Task: estimate the MACE-MPA-0 (machine-learned potential) result for TiWRu2 in P4/mmm.
Answer: volume 15 Å³/atom

Q: What does DFT (PBEsol) give for NiCoO2 in R-3m?
A: The volume is 9 Å³/atom.

Q: What does DFT (PBEsol) give for Ba2SrTeO6 in R-3?
A: The volume is 16 Å³/atom.

Q: What does EAM (force field) give for CoCu3 in Pm-3m?
A: The volume is 12 Å³/atom.